DFT (r2SCAN) run on V₅Ir (space group Cmmm), (100) face, 4.3 Å film finished: mean distance to the nearest neighbour = 2.458 Å, distance between the film's outermost nuclei = 2.073 Å, shortest distance between two atoms = 2.457 Å